First-principles data

- Ta4Nb3W3 (Amm2): r2SCAN meta-GGA (remark: doubtful) E_mix (ref. Ta2W3 and Ta2Nb3, both I4/mmm) 14.62 meV/atom